1. O3RhSm in Pnma, #62: DFT (r2SCAN) maximum phonon frequency 638 cm⁻¹, highest LO phonon frequency at Γ 638 cm⁻¹, mean phonon frequency 338 cm⁻¹, Debye temp. (from avg. phonon frequency) 649 K, width of the widest forbidden frequency range between phonon bands 0 cm⁻¹, vibrational energy at 0 K 62.9 meV/atom
2. GeO5SrTi in P21/c, #14: DFT (r2SCAN) maximum phonon frequency 883 cm⁻¹, mean phonon frequency 371 cm⁻¹, Debye temp. (from avg. phonon frequency) 713 K, width of the widest forbidden frequency range between phonon bands 49 cm⁻¹, vibrational energy at 0 K 69.1 meV/atom, constant-volume specific heat (Cv, 298 K) 0.521 J/g·K